Simulation summary

At the HSEsol level, 2H-ZnSe shows a computed band gap of 2.43 eV. Experimentally, it has a band gap of 2.8 eV (wurtzite, 0 K, direct). At the PBE+D3(BJ) level, ZrCl4 (P2/c) shows a computed band gap of 3.59 eV. According to DFT (r2SCAN), Cu₂InAlO₄ (C2/m) has a computed band gap of 1.28 eV. According to HSE06@PBE, SnO₂ (P6₂22) has a computed band gap of 3.67 eV. When SnO2 (rutile, P42/mnm) is measured, the band gap is 3.7 eV (0 K). According to DFT (PBE), Hf₃Ru₃As₂P (P-6) has a computed band gap of 0.00 eV. According to DFT (PBE), RbYMo₂O₆ (P4/mmm) (keeping the RbYV₂O₆ lattice) has a computed band gap of 0.00 eV. At the DFT (PBEsol) level, TiSiO₄ (P2) shows a computed band gap of 4.00 eV. According to PW91, LuBiAl2O6 (Fm-3m) (on the lattice of LuYAl2O6) has a computed band gap of 2.67 eV.